Computed values

We ran PBEsol on the Cl(S) defect (site 2 of 2) in rhombohedral Y8C3NS4 (R-3m) (1-in-8 replacement) and found that its density of states within about 0.4 eV of the Fermi level is 0.182 states/eV per atom.

We ran r2SCAN on cubic Sr2Ca6IrPd (Fm-3m) and found that its density of states within about 0.4 eV of the Fermi level is 0.685 states/eV per atom.

We ran HSE06 on the Si(Sb) defect (next to 4 Sb and 6 Zr) in tetragonal Zr3Sb4 (I4/mmm) (doped with 25% silicon) and found that its density of states within about 0.4 eV of the Fermi level is 0.404 states/eV per atom.

When tetragonal Co2CuNiP2 (P-4m2) is calculated with vdW-DF2, the density of states within about 0.4 eV of the Fermi level is 0.476 states/eV per atom.

We ran BEEF-vdW on the neutral B(i) defect in tetragonal Fe8Zn (I4/mmm) (periodic cell with 27 atoms) and found that its density of states within about 0.4 eV of the Fermi level is 0.849 states/eV per atom, its spin polarisation near the Fermi level is -4.34 % and its largest spin moment on one atom is 2.359 μB.

When the neutral V(N) defect in tetragonal LaAuN (P4/nmm) (periodic cell with 24 atoms) is calculated with AM05, the density of states within about 0.4 eV of the Fermi level is 0.307 states/eV per atom.

We ran r2SCAN on tetragonal La2AlSi2 (P4/mbm) and found that its density of states within about 0.4 eV of the Fermi level is 0.443 states/eV per atom.

When V4AgAuS8 (Cm) is calculated with vdW-DF3-opt1, the density of states within about 0.4 eV of the Fermi level is 0.594 states/eV per atom.

We ran PBEsol on the Sn(Al) defect in tetragonal CoPt2Al (I4/mmm) (1-in-8 replacement) and found that its density of states within about 0.4 eV of the Fermi level is 0.729 states/eV per atom, its spin polarisation near the Fermi level is -58.01 %, its net spin moment of the cell is 15.95 μB and its largest spin moment on one atom is 1.691 μB.

We ran HISS on trigonal NaTi15Al8N8 (P3m1) and found that its density of states within about 0.4 eV of the Fermi level is 0.291 states/eV per atom.

When the neutral V(La) defect (12-fold site) in trigonal La6RhSn2 (P31m) (periodic cell with 27 atoms) is calculated with optPBE-vdW, the density of states within about 0.4 eV of the Fermi level is 1.151 states/eV per atom.

When Fe substituting for Pt (site 1 of 3) in Pt3Si (C2/m) (16.7% Fe) is calculated with LDA, the density of states within about 0.4 eV of the Fermi level is 0.626 states/eV per atom, the spin polarisation near the Fermi level is -34.43 %, the net spin moment of the cell is 2 μB and the largest spin moment on one atom is 1.817 μB.

When the Au(Ta) defect (site 1 of 2) in 4Hb-TaS2 (P6_3/mmc) (1-in-12 replacement) is calculated with HSE06+D3(BJ), the density of states within about 0.4 eV of the Fermi level is 0.395 states/eV per atom.

When tetragonal Sr2PdNi3Sn4 (P-4m2) is calculated with HSE06, the density of states within about 0.4 eV of the Fermi level is 0.457 states/eV per atom.

We ran HSE06 on orthorhombic TaMo3W4B4 (Amm2) and found that its density of states within about 0.4 eV of the Fermi level is 0.398 states/eV per atom.

When tetragonal NbMoIr4Al2 (P4/mmm) is calculated with PBEsol, the density of states within about 0.4 eV of the Fermi level is 0.421 states/eV per atom.

We ran WC on PdNi2Ge2 (P1) and found that its density of states within about 0.4 eV of the Fermi level is 0.442 states/eV per atom.

When orthorhombic MnNi5 (Fmmm) is calculated with r2SCAN (remark: doubtful), the density of states within about 0.4 eV of the Fermi level is 1.017 states/eV per atom, the spin polarisation near the Fermi level is -66.21 % and the largest spin moment on one atom is 3.660 μB.

We ran HSE12s on the neutral Sn(Cu) defect (next to 1 Au, 2 Cu and 5 Sn) in monoclinic AuCu6Sn5 (Pm) (periodic cell with 24 atoms) and found that its density of states within about 0.4 eV of the Fermi level is 0.286 states/eV per atom.

When the Re(Au) defect in hexagonal NbAu2 (P6/mmm) (doped with 5.56% rhenium) is calculated with HSE06, the density of states within about 0.4 eV of the Fermi level is 0.354 states/eV per atom.

When the Mn(Co) defect in cubic Mo3Co (Pm-3n) (1-in-8 replacement) is calculated with r2SCAN, the density of states within about 0.4 eV of the Fermi level is 0.835 states/eV per atom, the spin polarisation near the Fermi level is -11.24 %, the net spin moment of the cell is 18.07 μB and the largest spin moment on one atom is 3.069 μB.

When La4Y2SbP3 (Amm2) is calculated with r2SCAN, the density of states within about 0.4 eV of the Fermi level is 0.726 states/eV per atom and the energy of mixing from La2YSb2 and La2YP2 in the P4/mbm structure is 20.93 meV/atom.

When tetragonal Sr2Au (I4/mcm) is calculated with r²SCAN+SOC, the density of states within about 0.4 eV of the Fermi level is 0.736 states/eV per atom.

When the neutral V(Ge) defect in rhombohedral Ni4Ga3Ge (R3) (periodic cell with 32 atoms) is calculated with r2SCAN, the density of states within about 0.4 eV of the Fermi level is 0.396 states/eV per atom.